Computed values

[r2SCAN] zinc-blende CdTe, hydrogen-silver pair (H(i)–Ag(Cd)), charge 0, C3v symmetry: bond length H-Te (at the defect, 64-site cell, one k-point) = 1.704 Å, net spin moment = 0 μB